Task: estimate the DFT-PBE result for Cd2SSe (P3m1) (+1.5% axial strain in the [0001] direction).
Answer: mean transverse strain -0.450 %

Q: What does DFT-PBE give for CuPt-ordered AlGaAs2 (R3m) (+3% axial strain in the [0001] direction)?
A: The mean transverse strain is -0.521 %.

Task: estimate the DFT-PBE result for SnTiPbSrO6 (R3m) (-0.75% axial strain in the [0001] direction).
Answer: mean transverse strain 0.183 %

Task: estimate the DFT-PBE result for NbFe3Li3O8 (R-3m) (+1.5% axial strain in the [0001] direction).
Answer: mean transverse strain -0.171 %

Q: What does DFT-PBE give for beta-Si3N4 (P63/m) (-0.5% uniaxial strain along [0001])?
A: The mean transverse strain is 0.090 %.

Task: estimate the DFT (r2SCAN) result for MoW2ZrN4 (P3m1) (+2% axial strain in the [11-20] direction).
Answer: mean transverse strain -0.493 %

Q: What does PBE+D3(BJ) give for TaScSe2Te2 (P3m1) (+2% axial strain in the [11-20] direction)?
A: The mean transverse strain is -0.695 %.

Task: estimate the DFT-PBEsol result for In2PAs (P-4m2) (-2% axial strain in the [001] direction).
Answer: mean transverse strain 0.744 %

Task: estimate the PBE+D3(BJ) result for MoWV2S8 (P-6m2) (+1% axial strain in the [1-100] direction).
Answer: mean transverse strain -0.178 %

Task: estimate the DFT-PBEsol result for CuAl (R-3m) (-1.2% axial strain in the [0001] direction).
Answer: mean transverse strain 0.372 %

Q: What does DFT-PBEsol give for ZnCoTe2 (R3m) (-1.5% axial strain in the [1-100] direction)?
A: The mean transverse strain is 0.524 %.

Q: What does DFT-PBE give for Hg4CdS5 (I-4m2) (+3% axial strain in the [110] direction)?
A: The mean transverse strain is -1.252 %.

Q: What does DFT (r2SCAN) give for Ga7Cs (R-3m) (-1% axial strain in the [0001] direction)?
A: The mean transverse strain is 0.120 %.

Q: What does DFT-PBE give for Ti2Hf2C3N (R-3m) (+1.5% axial strain in the [0001] direction)?
A: The mean transverse strain is -0.277 %.

Task: estimate the rev-vdW-DF2 result for h-BN (-2.4% axial strain in the [11-20] direction).
Answer: mean transverse strain 0.188 %

Q: What does PBE+D3(BJ) give for Mo2S2SeTe (P3m1) (+2% axial strain in the [0001] direction)?
A: The mean transverse strain is -0.090 %.

Task: estimate the DFT-PBEsol result for Al10NbW (P312) (-2% axial strain in the [0001] direction).
Answer: mean transverse strain 0.498 %

Q: What does DFT-PBEsol give for NbAs (I41md) (+3.6% axial strain in the [001] direction)?
A: The mean transverse strain is -0.987 %.

Q: What does DFT (LDA) give for hexagonal CdSe (-1.5% axial strain in the [11-20] direction)?
A: The mean transverse strain is 0.541 %.

Q: What does DFT (LDA) give for Cu2Au (P-3m1) (-2% axial strain in the [0001] direction)?
A: The mean transverse strain is 0.663 %.

Task: estimate the DFT (LDA) result for AlGa2N3 (P3m1) (-1.5% axial strain in the [11-20] direction).
Answer: mean transverse strain 0.376 %

Task: estimate the DFT-PBE result for NiBaS2 (P4/nmm) (+2% axial strain in the [001] direction).
Answer: mean transverse strain -0.232 %

Q: What does DFT-PBEsol give for Mn2YBaO5 (P4/mmm) (+1.2% axial strain in the [001] direction) (remark: not the ground state)?
A: The mean transverse strain is -0.123 %.

Task: estimate the DFT-PBE result for Ta2AgLaO7 (I-4m2) (-1% axial strain in the [110] direction).
Answer: mean transverse strain 0.363 %

Q: What does DFT-PBE give for VTaC2 (P-6m2) (-1% axial strain in the [0001] direction)?
A: The mean transverse strain is 0.298 %.

Task: estimate the DFT-PBE result for Al2GaPAs2 (P3m1) (+1.5% axial strain in the [0001] direction).
Answer: mean transverse strain -0.273 %

Q: What does DFT-PBE give for Cs2AgCrCl6 (P-3m1) (+2% uniaxial strain along [11-20])?
A: The mean transverse strain is -0.365 %.

Task: estimate the DFT-PBEsol result for ScGa2InN4 (P3m1) (+1% axial strain in the [0001] direction).
Answer: mean transverse strain -0.265 %

Q: What does DFT-PBE give for theta-Ga2Cu (+1.5% axial strain in the [110] direction)?
A: The mean transverse strain is -0.297 %.

Q: What does DFT-PBEsol give for GaLuO3 (P63/mmc) (-2.4% axial strain in the [1-100] direction)?
A: The mean transverse strain is 0.827 %.

Task: estimate the DFT-PBEsol result for YLuO3 (P63/mmc) (-2.4% uniaxial strain along [0001]).
Answer: mean transverse strain 0.565 %

Task: estimate the DFT (r2SCAN) result for ZrRbCsF6 (P-3m1) (-1.5% axial strain in the [1-100] direction).
Answer: mean transverse strain 0.529 %